Simulation summary

Q: What does r2SCAN+rVV10 give for the reaction AsH3(g) → AsH2* + H* (dissociative adsorption; AsH2 goes to the In atom and H to the P atom) at two top atoms that surface each other across a trough (bare In and bare P) on bare InP(110) (1.47 nm² supercell)?
A: The new As-In bond length in the product is 2.64 angstrom and the new H-P bond length in the product is 1.41 angstrom.